DFT results

tetragonal HgInGaTe₄ (space group I4̄) (ε_biax = +2.25% in the (001) plane) was studied in LDA, where its electron effective mass equals 0.06 m0. RbFeHfF7 (space group Cmcm) was studied in PBE+U, where its mean atomic volume equals 15 Å³ per atom. ZrMoS4 (space group P-6m2) (-2.4% biaxial strain in the (0001) plane) was studied in LDA, where its mean atomic volume equals 18 Å³ per atom. trigonal Cd₂HgS₃ (space group P3m1) (ε_biax = -1% in the (0001) plane) was studied in PET-OMAD-S (machine-learned potential), where its lowest Γ-point phonon frequency excluding acoustic modes (imaginary reported as negative) equals 26.06 cm^-1. NaCl-type aluminum antimonide was studied in PET-OMAD-S (machine-learned potential), where its formation energy per atom equals 0.0 eV/atom. When AlSb (cubic, F-43m) is measured, the formation enthalpy is -50.2 kJ/mol (298 K). Within LDA (VWN), trigonal Y₃Sc₂InN₆ (space group P3m1) (ε_biax = +1% in the (0001) plane) is found to have a calculated band-gap energy of 0.5 eV. tetragonal Ta₄CBr (space group P4mm) was studied in MACE-MPA-0 (machine-learned potential), where its bulk modulus equals 117 GPa. Within PBEsol, Li4FeF7 (space group F-43m) (remark: doubtful) is found to have an orientationally averaged effective hole mass (harmonic average) of 5.611 m0.